Calculated properties

r2SCAN meta-GGA run on CoSi in P213, free-standing 1.08 nm diameter [100] nanowire, 38 atoms per repeat, as Co19Si19 (remark: magnetic here, unlike the bulk, perhaps spuriously) finished: mean change in bond length after relaxation, relative to the as-cut structure = -0.7 %, maximum transverse internuclear separation d_max in the wire = 10.2 Å